Calculated properties

| Crystal | Symmetry | Method | States at the Fermi level [per eV per atom] |
|---|---|---|---|
| copper nickel tin sulfide | C2 | r²SCAN | 0.11 |
| La5Fe2B6 (lanthanum iron boride) | R-3m | r²SCAN | 0.44 |
| intermetallic YCo2In5 | Immm | r²SCAN | 0.47 |
| intermetallic Mg8AgSn2 | C2/m | r²SCAN | 0.32 |
| intermetallic ZrCo5Zn7 | Imm2 | r²SCAN | 0.47 |
| V3Ge (vanadium germanide) | P4/mmm | r²SCAN | 0.90 |
| Ca3Pd2Ga3Ge (calcium palladium gallium germanide) | P-62m | r²SCAN | 0.29 |
| Sc3Cu2Zn3 | P-62m | r²SCAN | 0.70 |
| Tc2H (technetium hydride) | P-3m1 | r²SCAN | 0.52 |
| PdPt9Al2 | P4/mmm | r²SCAN | 0.85 |
| CeReH9 (cerium rhenium hydride) | P63/mmc | r²SCAN | 0.20 |
| Mo3As7 (molybdenum arsenide) | Im-3m | r²SCAN | 0.56 |
| intermetallic La2RhCu | P21/m | r²SCAN | 0.74 |
| PdPtTe3 (palladium platinum telluride) | R-3 | r2SCAN+rVV10 | 0.43 |
| intermetallic MnPdPtZn | I-4m2 | r²SCAN | 0.16 |
| intermetallic Ta6Nb3Au | P21/m | r²SCAN | 0.85 |